First-principles data

We ran RPBE//rev-vdW-DF2 on the detachment of one carbon atom from a C4* star to form CCC* and C* on NbSi$_{2}$(10$\bar{1}$2) with Si termination (star-C4: three bare carbon atoms around a fourth) (remark: the surface itself rearranges) and found that its activation barrier from the adsorbed reactant is 0.92 eV.
We ran r2SCAN+rVV10//rev-vdW-DF2 on the splitting of adsorbed MoO$_{2}$Cl into adsorbed MoO$_{2}$ and one chlorine adatom on the silicon-terminated (10$\bar{1}$1) plane of hexagonal MoSi$_{2}$ (remark: the same calculation in rev-vdW-DF2 missed its lab check) and found that its activation barrier from the adsorbed reactant is 0.66 eV.